r²SCAN+rVV10 predicts that a surface O atom (bonded to 3 La, and to Si of the adsorbate; 0.5 Å above the adsorbate-free surface's top heavy atom) beside reacted SiHMe3 (split into C3H9Si (on O) and H (on La)) on bare hexagonal La2O3(0001) (coverage 0.83 per nm²) (remark: other products may be lower) has a smallest bonded O–La distance of 2.43 Å, a maximum bond distance r_max(O–La) of 2.61 Å and an O–Si bond length to the adsorbate of 1.65 Å.